DFT results

- CaMn2P2 in P-3m1, -0.75% uniaxial strain along [0001]: HISS (remark: doubtful) atomic volume 21.1 Å3/atom